DFT results

At the harmonic transition-state theory on r²SCAN+rVV10//rev-vdW-DF2 level, the reaction Ru(cod)(CO)3* + O* → Ru(cyclo[CCH2CH2CHCHCH2CH2CH])(CO)3* + OH* on Ru(0001) (cod: 1,5-cyclooctadiene) (remark: the same calculation in rev-vdW-DF2 missed its lab check on barriers; a ligand is bound by another atom than usual; an adsorbate's ring lies on the surface, and has nearly left its metal; only an estimate, as no saddle converged) shows a log10 of the backward rate constant in s⁻¹ (300 °C, per site at unit coverages) of -2.5.
At the harmonic transition-state theory on r²SCAN+rVV10//rev-vdW-DF2 level, transfer of the cyclo-C(CH2)CHCHCHCH ligand from the Rh adatom of Rh(cyclo-C(CH2)CHCHCHCH)* to the Rh(100) surface (remark: the same calculation in rev-vdW-DF2 missed its lab check on barriers) shows a log10 of the backward rate constant in s⁻¹ (300 °C, per site at unit coverages) of 6.6.
According to harmonic transition-state theory on RPBE//rev-vdW-DF2, the reaction Si3H8* → SiH3SiH2SiH2* + H* on Si-terminated Mo3Si(110) precovered with 8.9 Cl per nm² (1.35 nm² cell) (remark: the surface itself rearranges; the layer rearranges into a higher form than its reference, and a lower one may exist; an adsorbed state may be short-lived; the barrier may be too high, as the path starts above the reactants' lowest state; the saddle has no imaginary mode on a rigid slab; the barrier may be too low, as DFT didn't follow the whole path) has a log10 of the backward rate constant in s⁻¹ (300 °C, per site at unit coverages) of 0.9.
According to harmonic transition-state theory on RPBE//rev-vdW-DF2, the reaction IrO(Cp)* → IrO* + (Cp)* on Ir(100) has a log10 of the backward rate constant in s⁻¹ (300 °C, per site at unit coverages) of -2.5.
According to harmonic transition-state theory on RPBE//rev-vdW-DF2, the reaction Mo(PhMe)2* → Mo(PhMe)* + PhMe* on Mo(110) (remark: an adsorbate's ring lies on the surface, and has nearly left its metal; the path may rise further; only an estimate, as no saddle converged) has a log10 of the backward rate constant in s⁻¹ (300 °C, per site at unit coverages) of -16.9.
At the harmonic transition-state theory on RPBE//rev-vdW-DF2 level, the reaction Zr(CH3C(CH2)CH3)CpCl2* → ZrCpCl2* + CH3C(CH2)CH3* on Al-terminated D023-ZrAl3(110) shows a log10 of the backward rate constant in s⁻¹ (300 °C, per site at unit coverages) of -0.7.
At the harmonic transition-state theory on RPBE//rev-vdW-DF2 level, the C54-TiSi2(111) surface step SiH3Cl(a) → SiH2Cl(a) + H(a) (Si-terminated, 4.4 CH3CH(CH3)O/nm² preadsorbed) (1.36 nm² cell) (remark: the surface itself rearranges; the layer rearranges into a higher form than its reference, and a lower one may exist; the layer has a lower arrangement that the search missed; counts from the reactant's rearranged layer; the top may be too high, as its layer is in a higher form than the reactant's; the search may have missed a lower arrangement of the layer) shows a log10 of the backward rate constant in s⁻¹ (300 °C, per site at unit coverages) of 12.3.
According to harmonic transition-state theory on r²SCAN+rVV10//rev-vdW-DF2, the reaction Al(EtCp)(CH3)* → Al(EtCp)* + CH3* on Al-terminated Ni2Al3(10-11) (remark: the same calculation in rev-vdW-DF2 missed its lab check on barriers; the barrier may be too low, as DFT didn't follow the whole path) has a log10 of the backward rate constant in s⁻¹ (300 °C, per site at unit coverages) of 5.6.
According to harmonic transition-state theory on rev-vdW-DF2, the elementary step SiH4(ads) + F(ads) → SiH3(ads) + HF(ads) on Si-terminated TaSi2(10-12) at a precoverage of 15.7 F nm⁻² (1.53 nm² cell) (remark: this method missed its lab check on clean surfaces' barriers; the surface itself rearranges; the layer rearranges into a lower form than its reference; the layer has a lower arrangement that the search missed; the search may have missed a lower arrangement of the layer; may include a further rebuilding of the surface; a lower path, on which other bonds change too, may exist) has a log10 of the backward rate constant in s⁻¹ (300 °C, per site at unit coverages) of -0.8.